Calculated properties

cesium manganese iodide (P63/mmc) | HSE06 | net magnetic moment 0.0 μB/atom
La4Mn3Sb8 (P-4m2) | PBE | net magnetic moment 0.3 μB/atom
LaFe2TiO6 (P3m1), on the lattice of LaLu2TiO6 | PBE | net magnetic moment 0.9 μB/atom
RuFe2Ni (P4/mmm) | PBE | net magnetic moment 1.7 μB/atom